When trigonal K2PtC2 (space group No. 164) (+3% [11-20] uniaxial strain) is calculated with r²SCAN, the ΔE vs. the undeformed cell is 1.904 meV per atom and the tension-positive uniaxial stress is 0.859 GPa.